| crystal | symmetry | method | shortest distance from Cu to its first shell of neighbours [Å] | longest distance from Cu to its first shell of neighbours [Å] |
|---|---|---|---|---|
| In4CuAg2 | C2/m | r2SCAN | 2.647 | 2.718 |
| InCuCoSb | P2/m | r2SCAN | 2.517 | 2.707 |
| Al5Cu3 | C2/m | r2SCAN | 2.565 | 2.803 |
| Al5Cu4Rh | C2/m | r2SCAN | 2.400 | 2.822 |